With hybrid DFT (HSE06), we obtain for a neutral Y-on-Cu antisite in YNiCu (space group Pmma) (24-atom cell) a N(E) within ~0.4 eV of E$_F$ of 0.493 states/eV per atom.
With DFT (LDA), we obtain for a neutral tellurium monovacancy (site 9 of 10) in Pd$_3$VHfTe$_{10}$ (space group P1, no. 1) (30 atoms per supercell) a N(E) within ~0.4 eV of E$_F$ of 0.527 states/eV per atom, a spin polarisation of the electronic states near the Fermi level of 12.20 %, a net spin magnetization integrated over the cell of 1.119 Bohr magnetons and a max. atomic spin moment m$_s$ of 0.704 Bohr magnetons.
Calculations on Mn2IrO4 (space group Cmmm) with DFT-PBEsol yield a N(E) within ~0.4 eV of E$_F$ of 0.283 states/eV per atom, a spin polarisation of the electronic states near the Fermi level of 62.29 %, a frequency of the highest optical mode at Γ in the computed cell of 533.7 cm^-1 and a max. atomic spin moment m$_s$ of 3.795 Bohr magnetons.
With hybrid DFT (HSE06), we obtain for substitutional niobium on the vanadium site in VTi$_3$C$_2$N$_2$ (space group P4/mmm, no. 123) (1 out of 4) a N(E) within ~0.4 eV of E$_F$ of 0.316 states/eV per atom.
Calculations on Al substituting for Ga in Ca2IrGaO6 (space group C2/m) (1 in 4) with r²SCAN+rVV10 yield a N(E) within ~0.4 eV of E$_F$ of 0.319 states/eV per atom, a spin polarisation of the electronic states near the Fermi level of -79.47 %, a net spin magnetization integrated over the cell of 7.998 Bohr magnetons and a max. atomic spin moment m$_s$ of 0.934 Bohr magnetons.
With DFT (r2SCAN), we obtain for V$_2$Ba$_2$O$_5$ (space group P4/mmm, no. 123) a N(E) within ~0.4 eV of E$_F$ of 0.538 states/eV per atom.
With OFR2, we obtain for a neutral nitrogen monovacancy in Ti$_6$N$_2$O (space group P-31m, no. 162) (27 atoms per supercell) a N(E) within ~0.4 eV of E$_F$ of 0.692 states/eV per atom.
Calculations on substitutional lead on the aluminum site in AlZn$_2$Au$_4$Mg (space group R-3m, no. 166) (1 out of 4) with DFT (r2SCAN) yield a N(E) within ~0.4 eV of E$_F$ of 0.254 states/eV per atom.
Calculations on substitutional zinc on the germanium site in Al$_4$Pt$_3$Sr$_2$Ge (space group P-4m2, no. 115) (1 out of 4) with DFT (r2SCAN) yield a N(E) within ~0.4 eV of E$_F$ of 0.462 states/eV per atom.
With HISS, we obtain for Ag8Sn3 (space group C2/m) a N(E) within ~0.4 eV of E$_F$ of 0.252 states/eV per atom.
With DFT (r2SCAN), we obtain for substitutional gallium on the aluminum site (next to 3 Al, 2 Ni and 3 Pt) in Al$_4$Cu$_2$Ni$_3$Pt (space group P3m1, no. 156) (1 out of 16) a N(E) within ~0.4 eV of E$_F$ of 0.468 states/eV per atom.
With r²SCAN+SOC, we obtain for MoHf$_5$N$_6$ (space group P-6m2, no. 187) a N(E) within ~0.4 eV of E$_F$ of 0.380 states/eV per atom.
With DFT (r2SCAN), we obtain for substitutional zirconium on the aluminum site in purple gold (AuAl$_2$) (1 out of 32) (remark: doubtful) a N(E) within ~0.4 eV of E$_F$ of 0.314 states/eV per atom.
With DFT (r2SCAN), we obtain for V$_5$TaC$_6$ (space group C2/m, no. 12) a N(E) within ~0.4 eV of E$_F$ of 0.530 states/eV per atom.
With r²SCAN+rVV10, we obtain for neutral helium at an interstitial site in SnTi$_3$C (space group Cmcm, no. 63) (30 atoms per supercell) a N(E) within ~0.4 eV of E$_F$ of 0.597 states/eV per atom.
With optB88-vdW, we obtain for substitutional hafnium on the zirconium site (8-fold site) in Zr$_5$Si$_3$N (space group P6$_3$/mcm, no. 193) (1 out of 20) a N(E) within ~0.4 eV of E$_F$ of 0.445 states/eV per atom.